DFT results

a collision-limit estimate on r2SCAN-D4//PBE0-D3(BJ) predicts that the gas-phase reaction [GaEt]2 → 2 GaEt (remark: not checked against measurements) has an upper limit of log10 k∞ (k∞ in s⁻¹) at 200 °C of 10.4, an upper limit of log10 k∞ (k∞ in s⁻¹) at 300 °C of 11.8 and an upper limit of log10 k∞ (k∞ in s⁻¹) at 400 °C of 12.8.

LC-ωPBE-D3(BJ)/SMD//B3LYP-D4 with no outer waters predicts that the aqueous conversion of [Ba(C2H6O7P2)(H2O)6] (distorted capped square antiprismatic, singlet, ligand bound by 1 alcohol OH and 2 phosphoryl O, protonated at coordinated alcohol O and phosphoryl O ×2) to [Ba(C2H6O7P2)(H2O)7] (capped square antiprismatic, singlet, ligand bound by 2 phosphoryl O, protonated at alcohol O and phosphoryl O ×2) (balanced by liquid water; ligand, in any protonation state: 1-hydroxyethane-1,1-diphosphonate) (remark: not checked against measurements) has a standard ΔG at 25 °C of 20.8 kJ mol⁻¹.

r2SCAN+rVV10//rev-vdW-DF2 predicts that Ni(acac) adsorbed on Ni/Si-terminated NiSi(111) (acac: acetylacetonate) (remark: the same calculation in rev-vdW-DF2 missed its lab check) has a formation energy relative to Ni(s), CH4(g), H2O(g) and H2(g) of 3.33 eV.

transition-state theory on r2SCAN+rVV10 gives the etch step (*N)2(*NH)Si(NH2) + H2O(g) → (*N)(*NH)Si(NH2)(OH) + *NH (H2O breaking the Si-N back bond (to *N)) on β-phase Si3N4(0001) with mixed surface termination, 6.0 NH2 plus 6.0 NH per nm² (cell area 1.50 nm²) (remark: this method missed its lab check on barriers; the saddle may be that of another motion) a log10 of the rate per empty site in s⁻¹ for gas-phase reactant at 1 Torr crossing the barrier at 25 °C of -29.4, a log10 of the rate per empty site in s⁻¹ for gas-phase reactant at 1 Torr crossing the barrier at 250 °C of -16.3, a log10 of the rate per empty site in s⁻¹ for gas-phase reactant at 1 Torr crossing the barrier at 600 °C of -9.3, a common logarithm of the elementary-step rate constant in s⁻¹ at 25 °C, referenced to the adsorbed state of -26.0, a common logarithm of the elementary-step rate constant in s⁻¹ at 250 °C, referenced to the adsorbed state of -10.0 and a common logarithm of the elementary-step rate constant in s⁻¹ at 600 °C, referenced to the adsorbed state of -1.6.

HSE06 predicts that a vacancy of O in hexagonal La2O3 (P-3m1) (in its lowest form at each charge) (remark: the supercell may bias an open shell's anisotropy; not checked against measurements) has a formation energy shift per percent of tensile biaxial (001) strain, q = +1, at E_F = E_V of -58 meV/% and a ∂E_form/∂ε for [100] uniaxial loading with free lateral relaxation, tensile strain positive, charge +1, Fermi energy at the VBM of -10 meV/%.

r2SCAN+rVV10 gives the reaction OH* + BuPO3H2 → O2P(OH)Bu* + H2O (BuPO3H2 = butylphosphonic acid) on amorphous HfO2 with 6.7 OH per nm² (1.19 nm² cell) (remark: one patch of a glass that a learned potential made) a partial charge of the reacting Hf atom at the transition state from Bader analysis of 2.73 e and a partial charge of the reacting H atom at the transition state from Bader analysis of 0.66 e.

ωB97M-V/SMD//B3LYP-D4 gives the second transition state in the aqueous cleavage of the Si-N bond of Si(NHSiH3)(OSiH3)(OH)-NHSiH3 (a cluster model of silicon oxynitride) by water (3 further explicit waters, in pure water, associative path; at this point: H transfer) a Wiberg bond index of the Si–N bond to the leaving group of 0.61, an intrinsic atomic orbital (IAO) charge on the Si center of 1.78 e and a leaving N atom charge (IAO) of -1.10 e.

r2SCAN+rVV10 predicts that the reaction 1/2 O2(g) → O(surface) on Ru(0001) surface carrying 5.3 adsorbed oxygen atoms per nm², with no termination before adsorption (cell area 0.76 nm²) (remark: this method missed its lab check) has a mean energy change of the reaction on going from zero to this coverage of -3.10 eV and a mean ΔE_rxn from 4.0 nm⁻² up to this coverage of -2.55 eV.

LAK on r2SCAN geometries gives an O atom (bonded to 2 In and 1 Zn; 2.95 Å from the defect) at an O vacancy holding two H (charge 0; as two H on metals; the missing O was bonded to 1 In, 1 Ga and 2 Zn; nearest metals Ga at 1.9 Å, Zn at 2.2 Å, In at 2.4 Å, Zn at 2.5 Å and Ga at 3.5 Å) in amorphous InGaZnO4 (cooled at 3 K/ps) (remark: such values missed their lab check; a learned potential made the glass) an oxygen-17 quadrupolar coupling C_Q of 5.26 MHz.

LAK on r2SCAN geometries predicts that an In atom (bonded to 5 O; 3.48 Å from the defect) at an O vacancy (charge +2; the missing O was bonded to 3 In and 1 Ga; nearest metals Ga at 2.1 Å, In at 2.5 Å, In at 2.5 Å, In at 2.6 Å and Zn at 2.8 Å) in a-InGaZnO (In:Ga:Zn = 4:1:1) (remark: such values missed their lab check, which had only other elements; a learned potential made the glass; the sign means little, as η is near 1) has a nuclear quadrupole interaction constant C_Q(¹¹⁵In) of -191 MHz.

PBE0-D3(BJ)/SMD//B3LYP-D4 with no outer waters predicts that the aqueous conversion of [Bi(H2PO4)(OH)(H2O)4]⁺ (pentagonal pyramidal, singlet, ligand bound by 1 phosphoryl O, protonated at phosphoryl O ×2) to [Bi(HPO4)(H2O)4]⁺ (octahedral, singlet, ligand bound by 2 phosphoryl O, protonated at phosphoryl O) (balanced by liquid water; ligand, in any protonation state: phosphate) (remark: not checked against measurements) has a standard ΔG at 25 °C of 11.8 kJ mol⁻¹.

PBE0-D3(BJ)//ωB97X-D3(BJ) predicts that the reactant complex of the gas-phase ligand exchange Rh(CH2CHCHCH2)Cp + Al(CH3)3 → Rh(CH2CHCHCH2)(CH3) + Al(CH3)2Cp (S = 0) (remark: not checked against measurements) has an enthalpy change from the free reactants at 298 K of -43.7 kJ mol⁻¹.

HSE06 predicts that a substitutional N impurity at the O site in theta-aluminum(III) oxide (charge +2, spin 1/2, on the O site with 3 Al at a mean 1.83 Å, about C1 symmetry, nucleus: O with 3 Al at 1.73 to 1.87 Å, 2.7 Å from the atom with the most spin) has a principal component of A(¹⁷O) with the smallest absolute value of -2.82 MHz, a ¹⁷O principal hyperfine coupling constant (middle by magnitude) of -2.91 MHz, a ¹⁷O A-tensor eigenvalue of largest magnitude of -15.5 MHz and a core spin-polarisation contribution to A_iso(¹⁷O) of 3.12 MHz.

r2SCAN+rVV10 predicts that the band of the N-H stretch of hydrogen-bonded NH bonded to two Si (mixed with the O-H stretch of hydrogen-bonded OH bonded to Si; the higher in wavenumber of 2 such; one mode per cell) on Si2N2O (amorphous surface, NH2: 1.7 nm⁻², OH: 3.4 nm⁻², NH: 3.4 nm⁻²) (simulation cell of 1.2 nm²) (remark: such values missed their lab check in r2SCAN+rVV10; one small patch, and a learned potential made the glass) has a harmonic frequency ω of 3581 cm⁻¹ and a harmonic frequency of the deuterated isotopologue (D replacing H) of 2615 cm⁻¹.

RPBE//r2SCAN+rVV10 predicts that a full inhibitor layer of benzoic acid (bound by PhCOOH → C7H5O2* + ½ H2) on pristine Cu(111) (inhibitor coverage 5.4 nm⁻² (molecules), 1.48 nm² cell) (remark: r2SCAN+rVV10 missed its lab check on layers' densities and losses) has a layer-averaged reaction energy per molecule of 0.92 eV and a reaction energy for re-adsorption of the most weakly bound molecule of 3.26 eV.

PBEsol predicts that Mn substituting for Al at the Σ3 (111)[1-10] symmetric tilt grain boundary in RuAl with the CsCl structure (solute coverage of one atom per 0.62 nm²) (remark: not checked against measurements; the fracture surfaces are metastable) has a change in Griffith work of interfacial separation per solute atom (Rice-Wang, negative if embrittling), solute at the energetically preferred site on either fracture surface of -0.05 eV.